Calculations on Ti2PdPtCu2In2 in P-4m2 with r²SCAN yield a states at the Fermi level of 0.47 per eV per atom.
With r²SCAN, we obtain for FeMn3 in Cmmm a states at the Fermi level of 0.63 per eV per atom.
Calculations on TcKBrCl6 in C2 with r²SCAN+rVV10 yield a formation energy of -1.10 eV/atom.
With r²SCAN+rVV10, we obtain for In2YTlBr6 in R3 a computed least direct gap with spin-orbit coupling of 2.97 eV.
Calculations on InRh2Zr2 in P4/mbm with r²SCAN yield a plasma frequency of 3.96 eV, a rms Fermi velocity of 4.40 ×10⁵ m/s, a resistivity times mean free path of 14.7 ×10⁻¹⁶ Ω m², a lowest plasma frequency of 3.82 eV, a highest plasma frequency of 4.22 eV and a resistivity times mean free path along best axis of 14.5 ×10⁻¹⁶ Ω m².
With r²SCAN+rVV10, we obtain for C6H2Br2Cl3NO in P2_1/c an electrons per atom (filled shells, N 2p) of 3.5, a band centre from the valence band top (filled shells, N 2p) of -6.28 eV, an electrons per atom (filled shells, Br 4p) of 5.0, a band centre from the valence band top (filled shells, Br 4p) of -2.76 eV, an electrons per atom (filled shells, Cl 3p) of 5.0 and a band centre from the valence band top (filled shells, Cl 3p) of -3.16 eV.
Calculations on TcV5Si2 in P-4m2 with r²SCAN yield a resistivity times mean free path along worst axis of 37.3 ×10⁻¹⁶ Ω m².
Calculations on AuLa in Pnma with r²SCAN yield a colour CIELAB (L*) of 81, a colour CIELAB (a*) of -5, a colour CIELAB (b*) of 16 and a colour CIELAB (C*) of 17.
Calculations on WLa2LiO6 in P2_1/c with r²SCAN+U yield a net magnetic moment of 0.00 μB/atom.
With r²SCAN, we obtain for Ac2PbSrO6 in R3 a hole mass (in the ab plane) of 2.2 m_e and a hole mass (along c) of 4.8 m_e.
Calculations on YMgPt2Zn2 in P-3m1 with r²SCAN yield a unscreened plasma energy of free electrons of 5.56 eV, a least unscreened plasma energy over polarisations of 4.28 eV, a lowest plasmon of 13.53 eV, a plasmonic quality −ε1/ε2 at 633 nm of 0.36, a sunlight absorbed by an opaque piece of 35 % and a daylight through a 10 nm film of 30 %.
With r²SCAN, we obtain for AlMg11La in C2/m an elastic constant (C46) of -0.2 GPa.